DFT results

1. amorphous Si3N4 with 4.3 NH2 and 4.3 NH per 100 Å² of surface, WF6 adsorbed on a full inhibitor layer of acetylacetone (enol) (bound by Hacac + NH2* → C5H7O2* + NH3; 3.4 per nm²), less one molecule per cell,, 1.16 nm² cell: r2SCAN+rVV10 (remark: one patch of a glass that a learned potential made; the slab has a lower form) nearest-neighbour distance from the molecule's F to surface H 2.31 angstrom, height of the precursor's W relative to the undisturbed layer's topmost non-H atom 0.0 angstrom, net Bader charge on the adsorbed molecule -0.07 e